First-principles data

TaNbAu6Zn4 (space group P4/mmm), at 5 GPa | r2SCAN | relative change in volume ΔV/V0 -2.978 %
r-TiAl2, pressure: 5 GPa | r2SCAN | relative change in volume ΔV/V0 -3.850 %